Q: What does LC-ωPBE-D3(BJ)/SMD//B3LYP-D4 give for the aqueous oxidation of the Ge-H bond of Ge(GeH3)F2-H (a cluster model of germanium) by HO2⁻ (3 further explicit waters, etchant at 1 mol/L, multistep oxidation) (remark: this method missed its lab check; no saddle was found, so a constrained structure stands in for it)?
A: The Gibbs energy of the first transition state relative to the separated reactants (Ge-O forms, 25 °C) is 19.9 kJ/mol.

Task: estimate the r2SCAN-D4/SMD//B3LYP-D4 result for acid hydrolysis of the Si–O bond in the SiO2 cluster model Si(OH)3-OSi(OH)F2 by aqueous H3O⁺ (3 additional explicit H₂O, etchant at 1 mol L⁻¹, associative reaction path) (remark: this method missed its lab check; in ωB97M-V/SMD it lies below a neighboring minimum, so is no barrier from that side; probably too high, as the hydronium must stay beside the bond).
Answer: Gibbs energy of the first transition state relative to the separated reactants (Si-O forms, 25 °C) 62.8 kJ/mol, Gibbs energy of the second transition state relative to the separated reactants (H transfer, 25 °C) 77.9 kJ/mol and Gibbs energy of the third transition state relative to the separated reactants (Si-O breaks and H transfer, 25 °C) 79.1 kJ/mol

Task: estimate the ωB97M-V/C-PCM//B3LYP-D4 result for the aqueous-phase breaking of the Si-Cl bond of SiCl3-Cl by the F⁻ ion (3 additional explicit H₂O, etchant at 1 mol L⁻¹, associative reaction path) (remark: this method missed its lab check; in ωB97M-V/SMD it lies below a neighboring minimum, so is no barrier from that side).
Answer: Gibbs energy of the first transition state relative to the separated reactants (Si-F forms, 25 °C) 42.8 kJ/mol

Q: What does PBE0-D3(BJ)/SMD//B3LYP-D4 give for the oxidative reaction of the HO2⁻ ion with the Ge–Ge linkage of GeF3–GeH3 (a molecular model of germanium) in aqueous medium (3 extra explicit H2O, [etchant] = 1 M, multistep oxidation pathway) (remark: this method missed its lab check; no saddle was found, so a constrained structure stands in for it; in ωB97M-V/SMD it lies below a neighboring minimum, so is no barrier from that side)?
A: The Gibbs energy of the first transition state relative to the separated reactants (Ge-O forms, 25 °C) is 22.1 kJ/mol.

Task: estimate the PBE0-D3(BJ)/SMD//B3LYP-D4 result for the aqueous cleavage of the Ge-Si bond of GeH-Si at a corner of a ten-atom cage cut from silicon and capped with H, as on a (111) face, with Si elsewhere (a cluster model of SiGe) by OH⁻ (3 further explicit waters, etchant at 1 mol/L, direct path with no adduct) (remark: this method missed its lab check; no saddle was found, so a constrained structure stands in for it).
Answer: Gibbs energy of the first transition state relative to the separated reactants (Ge-O forms, Ge-Si breaks and H transfer, 25 °C) 130.9 kJ/mol

Task: estimate the ωB97M-V/C-PCM//B3LYP-D4 result for the Ga(OH)2(H2O)-OIn(OH)2(H2O) + HCl reaction in water (Ga-O cleavage, cluster model of In, Ga, Zn or Sn oxide, e.g. IGZO, ITO) (route starting with metal binding of the new group, in 1 M pre-associated etchant with 3 extra explicit solvent waters) (remark: this method missed its lab check; the vibrations don't confirm a saddle; includes the metal's uptake of water; the metal may hold too few waters; forms with a further bridge, which can be much lower, were left out).
Answer: Gibbs energy of the first transition state relative to the separated reactants (Ga-Cl forms, 25 °C) -91.4 kJ/mol

Task: estimate the r2SCAN-D4/SMD//B3LYP-D4 result for the aqueous oxidation of the Si-Si bond of SiF-Si across the dimer of a nine-atom cage cut from Si(100) and capped with H (a cluster model of silicon) by H2O2 (3 extra explicit H2O, [etchant] = 1 M, multistep oxidation pathway) (remark: this method missed its lab check; in ωB97M-V/SMD it lies below a neighboring minimum, so is no barrier from that side).
Answer: Gibbs energy of the first transition state relative to the separated reactants (Si-O forms and H transfer, 25 °C) 49.9 kJ/mol

Q: What does ωB97M-V/SMD//B3LYP-D4 give for the cleavage of the Ge–Si bond by aqueous F⁻ in the GeF3-SiH3 cluster model of SiGe (3 additional explicit H₂O, etchant at 1 mol L⁻¹, associative reaction path) (remark: this method missed its lab check; no saddle was found, so a constrained structure stands in for it; in ωB97M-V/SMD it lies below a neighboring minimum, so is no barrier from that side)?
A: The Gibbs energy of the first transition state relative to the separated reactants (Ge-F forms, 25 °C) is 34.0 kJ/mol.

Task: estimate the ωB97M-V/SMD//B3LYP-D4 result for the aqueous oxidation of the Si-Si bond of SiH-Si across the dimer of a nine-atom cage cut from Si(100) and capped with H (a cluster model of silicon) by H2O2 (3 further explicit waters, etchant at 1 mol/L, multistep oxidation) (remark: this method missed its lab check; in ωB97M-V/SMD it lies below a neighboring minimum, so is no barrier from that side).
Answer: Gibbs energy of the first transition state relative to the separated reactants (Si-O forms and 2 H transfers, 25 °C) 108.1 kJ/mol

Task: estimate the r2SCAN-D4/SMD//B3LYP-D4 result for the cleavage of the Si–O bond by aqueous F⁻ in the Si(OSiH3)F2-OSiH3 cluster model of SiO2 (3 additional explicit H₂O, etchant at 1 mol L⁻¹, associative reaction path) (remark: this method missed its lab check; in ωB97M-V/SMD it lies below a neighboring minimum, so is no barrier from that side).
Answer: Gibbs energy of the first transition state relative to the separated reactants (Si-F forms, 25 °C) 14.5 kJ/mol

Task: estimate the ωB97M-V/C-PCM//B3LYP-D4 result for the Ge(SiH3)(OH)2-SiH3 + H2O2 reaction in water (Ge–Si bond oxidation, cluster model of SiGe) (4 extra explicit H2O, [etchant] = 1 M, multistep oxidation pathway) (remark: this method missed its lab check; in ωB97M-V/SMD it lies below a neighboring minimum, so is no barrier from that side).
Answer: Gibbs energy of the first transition state relative to the separated reactants (Si-O forms and 2 H transfers, 25 °C) 69.3 kJ/mol

Task: estimate the ωB97M-V/C-PCM//B3LYP-D4 result for the aqueous oxidation of the Ga-As bond of Ga(OH)2(H2O)-AsH2 (a cluster model of GaAs) by H2O2 (3 further explicit waters, etchant at 1 mol/L, multistep oxidation) (remark: this method missed its lab check; probably too high, as this functional overestimates saddles with a long O-O bond; includes the metal's uptake of water; the metal may hold too few waters).
Answer: Gibbs energy of the first transition state relative to the separated reactants (As-O forms, O-O breaks and 2 H transfers, 25 °C) 114.2 kJ/mol

Q: What does ωB97M-V/C-PCM//B3LYP-D4 give for the aqueous cleavage of the Si-O bond of Si(C2H5)(OH)2-OSiH3 (a cluster model of a low-k film or a silane's monolayer) by water (3 additional explicit water molecules, pure water, associative mechanism) (remark: this method missed its lab check; in ωB97M-V/SMD it lies below a neighboring minimum, so is no barrier from that side)?
A: The Gibbs energy of the first transition state relative to the separated reactants (Si-O forms and 2 H transfers, 25 °C) is 112.0 kJ/mol and the Gibbs energy of the second transition state relative to the separated reactants (Si-O breaks and H transfer, 25 °C) is 112.6 kJ/mol.

Task: estimate the PBE0-D3(BJ)/SMD//B3LYP-D4 result for Ge–Si hydrolysis (cluster: Ge(SiH3)2F-SiH3, model for: SiGe, reagent and solvent: water) (3 additional explicit water molecules, pure water, associative mechanism) (remark: this method missed its lab check; no saddle was found, so a constrained structure stands in for it).
Answer: Gibbs energy of the first transition state relative to the separated reactants (Ge-O forms, 25 °C) 36.3 kJ/mol

Q: What does PBE0-D3(BJ)/SMD//B3LYP-D4 give for the aqueous cleavage of the Si-Si bond of Si(OH)3-SiH3 (a cluster model of silicon) by H3PO4 (3 further explicit waters, etchant at 1 mol/L, associative path) (remark: this method missed its lab check; in ωB97M-V/SMD it lies below a neighboring minimum, so is no barrier from that side; the vibrations don't confirm a saddle)?
A: The Gibbs energy of the first transition state relative to the separated reactants (Si-O forms, 25 °C) is 51.1 kJ/mol.

Task: estimate the LC-ωPBE-D3(BJ)/SMD//B3LYP-D4 result for the Si(GeH3)2F-GeH3 + H2O2 reaction in water (Si–Ge bond oxidation, cluster model of SiGe) (3 extra explicit H2O, [etchant] = 1 M, multistep oxidation pathway) (remark: this method missed its lab check; in ωB97M-V/SMD it lies below a neighboring minimum, so is no barrier from that side).
Answer: Gibbs energy of the first transition state relative to the separated reactants (Si-O forms and H transfer, 25 °C) 48.5 kJ/mol

Task: estimate the r2SCAN-D4/SMD//B3LYP-D4 result for the cleavage of the Si-N bond in SiF3-N(SiH3)2 (Si3N4 cluster model) by aqueous F⁻ in the presence of NH4⁺ (explicit solvation by 3 extra waters, 1 molar etchant in preassociated form, associative channel) (remark: this method missed its lab check; no saddle was found, so a constrained structure stands in for it; in ωB97M-V/SMD it lies below a neighboring minimum, so is no barrier from that side).
Answer: Gibbs energy of the first transition state relative to the separated reactants (Si-F forms, 25 °C) 24.2 kJ/mol

Task: estimate the LC-ωPBE-D3(BJ)/SMD//B3LYP-D4 result for the aqueous cleavage of the Ge-O bond of GeF3-OSiH3 (a cluster model of SiGe's oxide) by H2O2 (keeping its O-O bond) (3 additional explicit H₂O, etchant at 1 mol L⁻¹, associative reaction path) (remark: this method missed its lab check; no saddle was found, so a constrained structure stands in for it).
Answer: Gibbs energy of the first transition state relative to the separated reactants (Ge-O forms and H transfer, 25 °C) 37.1 kJ/mol

Task: estimate the ωB97M-V/C-PCM//B3LYP-D4 result for the oxidation of the Ge–H bond in GeF3-H by peracetic acid in aqueous solution (3 extra explicit H2O, [etchant] = 1 M, multistep oxidation pathway) (remark: this method missed its lab check; no saddle was found, so a constrained structure stands in for it; in ωB97M-V/SMD it lies below a neighboring minimum, so is no barrier from that side).
Answer: Gibbs energy of the first transition state relative to the separated reactants (Ge-O forms and H transfer, 25 °C) 36.0 kJ/mol

Task: estimate the r2SCAN-D4/SMD//B3LYP-D4 result for the aqueous cleavage of the Si-Ge bond of SiH2(OH)-GeH3 (a cluster model of SiGe) by F⁻ (3 further explicit waters, etchant at 1 mol/L, associative path) (remark: this method missed its lab check; no saddle was found, so a constrained structure stands in for it).
Answer: Gibbs energy of the first transition state relative to the separated reactants (Si-F forms, 25 °C) 43.8 kJ/mol

Q: What does ωB97M-V/C-PCM//B3LYP-D4 give for the aqueous cleavage of the Si-H bond of Si-H on the dimer of a nine-atom cage cut from Si(100) and capped with H (a cluster model of silicon) by water (3 further explicit waters, in pure water, associative path) (remark: this method missed its lab check; in ωB97M-V/SMD it lies below a neighboring minimum, so is no barrier from that side)?
A: The Gibbs energy of the first transition state relative to the separated reactants (Si-O forms and 2 H transfers, 25 °C) is 127.3 kJ/mol.

Q: What does ωB97M-V/C-PCM//B3LYP-D4 give for H3PO4-assisted hydrolysis of the Si–N bond in the silicon nitride cluster model Si(NH2)F2-N(SiH3)2 in aqueous solution (3 additional explicit H₂O, etchant at 1 mol L⁻¹, associative reaction path) (remark: this method missed its lab check; in ωB97M-V/SMD it lies below a neighboring minimum, so is no barrier from that side)?
A: The Gibbs energy of the first transition state relative to the separated reactants (Si-O forms, 25 °C) is 36.5 kJ/mol and the Gibbs energy of the second transition state relative to the separated reactants (H transfer, 25 °C) is 11.7 kJ/mol.

Task: estimate the LC-ωPBE-D3(BJ)/SMD//B3LYP-D4 result for the SiH2(OH)-Ge(SiH3)3 + H2O2 reaction in water (Si–Ge bond oxidation, cluster model of SiGe) (3 extra explicit H2O, [etchant] = 1 M, multistep oxidation pathway) (remark: this method missed its lab check; in ωB97M-V/SMD it lies below a neighboring minimum, so is no barrier from that side).
Answer: Gibbs energy of the first transition state relative to the separated reactants (Si-O forms and H transfer, 25 °C) 73.0 kJ/mol and Gibbs energy of the second transition state relative to the separated reactants (2 H transfers, 25 °C) 70.8 kJ/mol

Q: What does r2SCAN-D4/SMD//B3LYP-D4 give for the rupture of the silicon-silicon bond in SiH(OSiH3)2-SiH3 (a molecular model of native oxide on Si) on attack by the HF2⁻ ion in water (3 additional explicit H₂O, etchant at 1 mol L⁻¹, associative reaction path) (remark: this method missed its lab check; no saddle was found, so a constrained structure stands in for it)?
A: The Gibbs energy of the first transition state relative to the separated reactants (Si-F forms and H transfer, 25 °C) is 46.7 kJ/mol and the Gibbs energy of the second transition state relative to the separated reactants (Si-Si breaks, 25 °C) is 59.5 kJ/mol.